Simulation summary

With HSEsol, we obtain for a slab cut parallel to the (10-10) plane of Mn3Sn (approx. thickness 9 Å, Pt instead of the outermost Sn) a net spin moment of 3.01 μ_B/atom.
With rev-vdW-DF2, we obtain for a slab cut parallel to the (10-10) plane of CoSn (approx. thickness 10 Å, Si instead of the outermost Sn) a net spin moment of 0.13 μ_B/atom.
With PBEsol+SOC, we obtain for the Sc2RuCo (110) surface [Fm-3m] (4.4-Å-thick slab) a net spin moment of 0.21 μ_B/atom.
Calculations on a slab cut parallel to the (100) plane of VZnGa2 (approx. thickness 9 Å, Ti instead of the outermost V) with vdW-DF-C09 yield a net spin moment of 0.07 μ_B/atom.
With HSE06, we obtain for the YMoO3 (100) surface [Pnma] (8.8-Å-thick slab) (remark: not the ground state) a net spin moment of 0.60 μ_B/atom.
Calculations on Fe8Co2Si [C2/m] with HSE06 yield a net spin moment of 2.35 μ_B/atom.
With PBEsol, we obtain for WTi2S6 [P-31m] a net spin moment of 0.14 μ_B/atom.
With optB86b-vdW, we obtain for MnGe2 [I4/mcm] a net spin moment of 0.52 μ_B/atom.